Simulation summary

Crystal & System & Method & Remark & Result \\
\hline
aqueous Si(OH)2F-OSi(OH)3 + F⁻ reaction (Si–O cleavage, SiO2 cluster model) & 3 further explicit waters, etchant at 1 mol/L, associative path & LC-ωPBE-D3(BJ)/SMD//B3LYP-D4 & this method missed its lab check & maximum Gibbs energy rise from the reactants or any minimum to a later transition state at 25 °C 67.1 kJ mol⁻¹; log10 of the per-bond transition state theory rate in s⁻¹ at 25 °C in 1 M etchant 1.0 \\
aqueous cleavage of the Ge-H bond of GeH(GeH3)2-H (a cluster model of germanium) by F⁻ with NH4⁺ & 3 further explicit waters, etchant at 1 mol/L, its parts already together, direct path with no adduct & PBE0-D3(BJ)/SMD//B3LYP-D4 & this method missed its lab check; ωB97M-V's barriers for Ge and SiGe are far above those from measured etch rates & maximum Gibbs energy rise from the reactants or any minimum to a later transition state at 25 °C 141.6 kJ mol⁻¹; common logarithm of the transition-state theory (TST) rate per bond per second with 1 molar pre-associated etchant at 25 °C -12.0 \\
aqueous cleavage of the Si-N bond of SiCl(OH)2-NHSiH3 (a cluster model of nitride with leftover Cl) by OH⁻ & 3 further explicit waters, etchant at 1 mol/L, associative path & DLPNO-CCSD(T)/CBS//B3LYP-D4 plus ωB97M-V/SMD solvation & this method missed its lab check; a lower path may exist; ωB97M-V's Si-N barriers are far below those from measured etch rates & maximum Gibbs energy rise from the reactants or any minimum to a later transition state at 25 °C 78.0 kJ mol⁻¹; log10 of the per-bond transition state theory rate in s⁻¹ at 25 °C in 1 M etchant -0.9 \\
Si–Ge bond cleavage in SiH2(OH)-Ge(SiH3)3 (a cluster model of SiGe) by OH⁻ in aqueous solution & 3 further explicit waters, etchant at 1 mol/L, direct path with no adduct & r²SCAN-D4/SMD//B3LYP-D4 & this method missed its lab check; ωB97M-V's barriers for Ge and SiGe are far above those from measured etch rates & maximum Gibbs energy rise from the reactants or any minimum to a later transition state at 25 °C 58.9 kJ mol⁻¹; log10 of the per-bond transition state theory rate in s⁻¹ at 25 °C in 1 M etchant 2.5 \\
aqueous cleavage of the Si-O bond of Si(CH3)2(OSi(CH3)3)-OSi(CH3)3 by OH⁻ & 3 further explicit waters, etchant at 1 mol/L, associative path & LC-ωPBE-D3(BJ)/SMD//B3LYP-D4 & this method missed its lab check & maximum Gibbs energy rise from the reactants or any minimum to a later transition state at 25 °C 102.5 kJ mol⁻¹; log10 of the per-bond transition state theory rate in s⁻¹ at 25 °C in 1 M etchant -5.2 \\
the aqueous cleavage of the Si-N bond of Si(NH2)2F-NHSiH3 (a cluster model of silicon nitride) by water & 1 further explicit water, in pure water, associative path & r²SCAN-D4/SMD//B3LYP-D4 & this method missed its lab check; ωB97M-V's Si-N barriers are far below those from measured etch rates & maximum Gibbs energy rise from the reactants or any minimum to a later transition state at 25 °C 60.5 kJ mol⁻¹; log10 of the per-bond transition state theory rate in s⁻¹ at 25 °C in pure H2O 2.2 \\
HF attack on a Si(OSiH3)F2-OSiH3 cluster representing SiO2 with Si–O bond rupture in aqueous medium & 3 further explicit waters, etchant at 1 mol/L, an alternative to the lowest path found, associative path & ωB97M-V/C-PCM//B3LYP-D4 & this method missed its lab check & maximum Gibbs energy rise from the reactants or any minimum to a later transition state at 25 °C 69.6 kJ mol⁻¹ \\
aqueous cleavage of the Si-Si bond of SiF-Si across the dimer of a nine-atom cage cut from Si(100) and capped with H (a cluster model of silicon) by water & 3 further explicit waters, in pure water, direct path with no adduct & ωB97M-V/C-PCM//B3LYP-D4 & this method missed its lab check; a lower path may exist & maximum Gibbs energy rise from the reactants or any minimum to a later transition state at 25 °C 99.8 kJ mol⁻¹; log10 of the per-bond transition state theory rate in s⁻¹ at 25 °C in pure H2O -4.7 \\
the aqueous cleavage of the Si-C bond of Si(OH)3-CH2SiH3 (a cluster model of SiC or SiCO) by water (helped by NH3) & 3 further explicit waters, etchant at 1 mol/L, associative path & ωB97M-V/C-PCM//B3LYP-D4 & this method missed its lab check & maximum Gibbs energy rise from the reactants or any minimum to a later transition state at 25 °C 135.5 kJ mol⁻¹; log10 of the per-bond transition state theory rate in s⁻¹ at 25 °C in 1 M etchant -10.9 \\
Si–O bond cleavage in SiF3-OSi(OH)F2 (a cluster model of SiO2) by HF2⁻ in aqueous solution & 3 further explicit waters, etchant at 1 mol/L, an alternative to the lowest path found, associative path & r²SCAN-D4/SMD//B3LYP-D4 & this method missed its lab check; rough, as a constrained structure stands in for a saddle & maximum Gibbs energy rise from the reactants or any minimum to a later transition state at 25 °C 27.9 kJ mol⁻¹ \\
NH3 attack on a Ge(SiH3)(OH)2-SiH3 cluster representing SiGe with Ge–Si bond rupture in aqueous medium & 3 further explicit waters, etchant at 1 mol/L, an alternative to the lowest path found, associative path & r²SCAN-D4/SMD//B3LYP-D4 & this method missed its lab check; ωB97M-V's barriers for Ge and SiGe are far above those from measured etch rates & maximum Gibbs energy rise from the reactants or any minimum to a later transition state at 25 °C 138.9 kJ mol⁻¹ \\
the aqueous cleavage of the Si-O bond of SiH2(OSiH3)-OSiH3 (a cluster model of hydrogen silsesquioxane) by OH⁻ & 3 further explicit waters, etchant at 1 mol/L, associative path & DLPNO-CCSD(T)/CBS//B3LYP-D4 plus ωB97M-V/SMD solvation & this method missed its lab check & maximum Gibbs energy rise from the reactants or any minimum to a later transition state at 25 °C 48.1 kJ mol⁻¹; log10 of the per-bond transition state theory rate in s⁻¹ at 25 °C in 1 M etchant 4.4 \\
the aqueous cleavage of the Y-O bond of Y(OH)2(H2O)-OSi(OH)3 (a cluster model of a silicate of Y) by acid hydrolysis with H3O⁺ & 3 further explicit waters, etchant at 1 mol/L, hydrolysis & ωB97M-V/SMD//B3LYP-D4 & this method missed its lab check; the metal has fewer neighbors than in many solids, so may react far more easily than its film; the metal may hold too few waters; ωB97M-V's barriers on metals are below measured ones; forms with a further bridge, which can be much lower, were left out & maximum Gibbs energy rise from the reactants or any minimum to a later transition state at 25 °C 38.9 kJ mol⁻¹; log10 of the per-bond transition state theory rate in s⁻¹ at 25 °C in 1 M etchant 6.0 \\
the aqueous cleavage of the Si-Ge bond of SiH(GeH3)(OH)-GeH3 (a cluster model of SiGe) by HF & 3 further explicit waters, etchant at 1 mol/L, an alternative to the lowest path found, associative path & ωB97M-V/SMD//B3LYP-D4 & this method missed its lab check; a structure keeps a stray imaginary mode; ωB97M-V's barriers for Ge and SiGe are far above those from measured etch rates & maximum Gibbs energy rise from the reactants or any minimum to a later transition state at 25 °C 75.3 kJ mol⁻¹ \\
HF attack on a Ge(OH)3-SiH3 cluster representing SiGe with Ge–Si bond rupture in aqueous medium & 3 further explicit waters, etchant at 1 mol/L, an alternative to the lowest path found, associative path & ωB97M-V/C-PCM//B3LYP-D4 & this method missed its lab check; ωB97M-V's barriers for Ge and SiGe are far above those from measured etch rates & maximum Gibbs energy rise from the reactants or any minimum to a later transition state at 25 °C 179.8 kJ mol⁻¹ \\
hydrolytic cleavage of the silicon–nitrogen bond of the SiCN model compound Si(CH3)2(NH2)-NHSiH3 facilitated by aqueous H3PO4 & 3 further explicit waters, etchant at 1 mol/L, an alternative to the lowest path found, associative path & r²SCAN-D4/SMD//B3LYP-D4 & this method missed its lab check; ωB97M-V's Si-N barriers are far below those from measured etch rates & maximum Gibbs energy rise from the reactants or any minimum to a later transition state at 25 °C 42.1 kJ mol⁻¹ \\
aqueous Si(OSiH3)2(OH)-OH + F⁻ reaction (Si–O cleavage, SiO2 cluster model) & 3 further explicit waters, etchant at 1 mol/L, associative path & LC-ωPBE-D3(BJ)/SMD//B3LYP-D4 & this method missed its lab check & maximum Gibbs energy rise from the reactants or any minimum to a later transition state at 25 °C 97.8 kJ mol⁻¹; log10 of the per-bond transition state theory rate in s⁻¹ at 25 °C in 1 M etchant -4.3 \\
aqueous reaction in which H2O2 combined with NH3 oxidizes the silicon–silicon bond of SiH(SiH3)2-SiH3 (a molecular model of silicon) & 3 further explicit waters, etchant at 1 mol/L, its parts already together, multistep oxidation & ωB97M-V/C-PCM//B3LYP-D4 & this method missed its lab check & maximum Gibbs energy rise from the reactants or any minimum to a later transition state at 25 °C 94.0 kJ mol⁻¹; common logarithm of the transition-state theory (TST) rate per bond per second with 1 molar pre-associated etchant at 25 °C -3.7 \\
Si–N bond rupture upon HF attack on the silicon nitride model compound Si(NHSiH3)3-NH2 in aqueous media & 3 further explicit waters, etchant at 1 mol/L, associative path & PBE0-D3(BJ)/SMD//B3LYP-D4 & this method missed its lab check; ωB97M-V's Si-N barriers are far below those from measured etch rates & maximum Gibbs energy rise from the reactants or any minimum to a later transition state at 25 °C 25.5 kJ mol⁻¹; log10 of the per-bond transition state theory rate in s⁻¹ at 25 °C in 1 M etchant 8.3 \\
reaction in water in which HF, acting with HCl, cleaves the Si–O bond of a Si(OH)2F-OSiH3 cluster used to model SiO2 & 3 further explicit waters, etchant at 1 mol/L, its parts already together, associative path & LC-ωPBE-D3(BJ)/SMD//B3LYP-D4 & this method missed its lab check & maximum Gibbs energy rise from the reactants or any minimum to a later transition state at 25 °C 50.6 kJ mol⁻¹; common logarithm of the transition-state theory (TST) rate per bond per second with 1 molar pre-associated etchant at 25 °C 3.9 \\
Si-H oxidation in SiH2(GeH3)-H (SiGe model cluster) by CH3COOOH(aq) & 3 further explicit waters, etchant at 1 mol/L, an alternative to the lowest path found, one-step oxidation & ωB97M-V/C-PCM//B3LYP-D4 & this method missed its lab check; probably too high, as this functional overestimates saddles with a long O-O bond & maximum Gibbs energy rise from the reactants or any minimum to a later transition state at 25 °C 163.2 kJ mol⁻¹ \\
the aqueous cleavage of the Si-Si bond of SiH(SiH3)2-SiH3 (a cluster model of silicon) by NH2O⁻ & 3 further explicit waters, etchant at 1 mol/L, associative path & LC-ωPBE-D3(BJ)/SMD//B3LYP-D4 & this method missed its lab check & maximum Gibbs energy rise from the reactants or any minimum to a later transition state at 25 °C 84.9 kJ mol⁻¹; log10 of the per-bond transition state theory rate in s⁻¹ at 25 °C in 1 M etchant -2.1 \\
Si-F cleavage reaction between the OH⁻ anion and halogen-etched silicon in aqueous media (cluster model: Si(SiH3)3-F) & 1 further explicit water, etchant at 1 mol/L, associative path & ωB97M-V/C-PCM//B3LYP-D4 & this method missed its lab check; rough, as its top isn't a saddle; with so few waters the separated reactants lie too high, so the etchant seems too reactive & maximum Gibbs energy rise from the reactants or any minimum to a later transition state at 25 °C 31.8 kJ mol⁻¹; log10 of the per-bond transition state theory rate in s⁻¹ at 25 °C in 1 M etchant 7.2 \\
oxidation of the In–As bond in the InAs cluster model In(OH)2(H2O)-AsH2 by HO2⁻ in water & 3 further explicit waters, etchant at 1 mol/L, an alternative to the lowest path found, multistep oxidation & ωB97M-V/C-PCM//B3LYP-D4 & this method missed its lab check; probably too high, as this functional overestimates saddles with a long O-O bond; the metal has fewer neighbors than in many solids, so may react far more easily than its film; the metal may hold too few waters; ωB97M-V's barriers on metals are below measured ones & maximum Gibbs energy rise from the reactants or any minimum to a later transition state at 25 °C 124.0 kJ mol⁻¹ \\